DFT results

With r2SCAN+rVV10, we obtain for Co(CO)3(NO) on 1 ML fcc-site H preadsorbed on Ru(0001) (coverage 0.99 per nm², intact) (remark: at best metastable, as a reacted form is lower in r2SCAN+rVV10) a shortest nonbonded distance from adsorbate O to surface Ru of 3.51 Å.